Simulation summary

With r2SCAN+rVV10, we obtain for Cs5SbS4Br2 [Amm2, orthorhombic] a magnitude of C_Q(Br) of 27.4 MHz and a highest-frequency Br NQR line of 13.7 MHz.
With r2SCAN+rVV10, we obtain for Li2BaSnSe4 [I-42m] a magnitude of C_Q(Ba) of 6.44 MHz, a highest-frequency Ba NQR line of 3.22 MHz, an electric field gradient V_zz at Sn of -0.28 ×10²¹ V/m², an asymmetry parameter η of the Sn EFG tensor of 0.00, an electric field gradient V_zz at Se of 30.3 ×10²¹ V/m² and an asymmetry parameter η of the Se EFG tensor of 0.03.
With r²SCAN, we obtain for Y3Al2Ge2 [Immm, orthorhombic] a magnitude of C_Q(Ge) of 22.0 MHz and a highest-frequency Ge NQR line of 3.60 MHz.
With r2SCAN+rVV10, we obtain for KNaIn2Br6 [R3, rhombohedral] a magnitude of C_Q(Na) of 0.260 MHz and a highest-frequency Na NQR line of 0.130 MHz.
Calculations on CrMn2B4 [Immm] with r²SCAN yield a magnitude of C_Q(Mn) of 5.20 MHz and a highest-frequency Mn NQR line of 1.52 MHz.
Calculations on Nb2MoO6 [C2/m, monoclinic] with r2SCAN+U yield a magnitude of C_Q(Mo) of 2.73 MHz and a highest-frequency Mo NQR line of 0.756 MHz.
With r2SCAN+rVV10, we obtain for C11H14BrNO2 [P-1, triclinic] a magnitude of C_Q(Br) of 547 MHz and a highest-frequency Br NQR line of 274 MHz.
Calculations on Ba4AsSBr2 [P2/m] with r2SCAN+rVV10 yield a magnitude of C_Q(S) of 1.74 MHz and a highest-frequency S NQR line of 0.976 MHz.